First-principles data

r²SCAN run on amorphous InGaZnO4 of low density (5.53 g/cm³), Ga atom (bonded to 4 O; 3.49 Å from the defect) at an O vacancy (charge +2; the missing O was bonded to 3 In; nearest metals In at 2.3 Å, In at 2.4 Å, In at 3.0 Å, Ga at 3.5 Å and In at 3.6 Å) (remark: such values missed their lab check; a learned potential made the glass; includes a lasting rearrangement of the glass) finished: gallium-71 quadrupolar coupling C_Q = -15.3 MHz, electric-field-gradient (EFG) asymmetry η = 0.25